Calculated properties

HSE06 + SOC gives holes in RuSbAs [Pmn21] a thermoelectric power (TEP) at 300 K with doping of 1e+18 per cubic centimetre of 513 uV/K, a thermoelectric power (TEP) at 300 K with doping of 1e+19 per cubic centimetre of 324 uV/K, a thermoelectric power (TEP) at 300 K with doping of 1e+20 per cubic centimetre of 182 uV/K and a thermoelectric power (TEP) at 300 K with doping of 1e+21 per cubic centimetre of 79 uV/K.
HSE06 + SOC gives holes in CuAlSeS [I212121] a thermoelectric power (TEP) at 300 K with doping of 1e+18 per cubic centimetre of 545 uV/K, a thermoelectric power (TEP) at 300 K with doping of 1e+19 per cubic centimetre of 352 uV/K, a thermoelectric power (TEP) at 300 K with doping of 1e+20 per cubic centimetre of 192 uV/K and a thermoelectric power (TEP) at 300 K with doping of 1e+21 per cubic centimetre of 103 uV/K.